DFT results

| Formula | Space group | Method | Lowest optical phonon at the zone centre (negative if imaginary) [cm⁻¹] |
|---|---|---|---|
| Ge2BiSbTe5 | Cm, No. 8 | PET-OMat-S (machine-learned potential) | -68.78 |
| Ni9PtFe2 | P-3m1, No. 164 | PET-OMat-S (machine-learned potential) | 98.68 |
| Al3AgTaTi | Amm2, No. 38 | PET-MAD-S 1.6 (machine-learned potential) | 118.8 |
| MoW2Ge2Si4 | Fmm2, No. 42 | PET-OMAD-S (machine-learned potential) | 126.4 |
| LiB2C4 | Amm2, No. 38 | PET-OMAD-S (machine-learned potential) | 241.1 |
| CoMnB2 | Pmn21, No. 31 | SevenNet-l3i5 (machine-learned potential) | 173.4 |
| ordered CdS0.25Se0.25Te0.5 | R3m, No. 160 | GGA-PBEsol | 23.17 |
| HfSiC2 | P3m1, No. 156 | GGA-PBE | 31.32 |
| Li4Cl3Br | C2/m | PET-OMat-S (machine-learned potential) | 84.64 |
| GdAgS2 | R3m | MACE-MPA-0 (machine-learned potential) | 32.70 |
| ordered Cd0.5Hg0.5Se0.5Te0.5 | P3m1, No. 156 | Stillinger-Weber (force field) | 50.71 |
| Ni3Pt2Co | C2/m, No. 12 | PET-OMat-S (machine-learned potential) | 77.58 |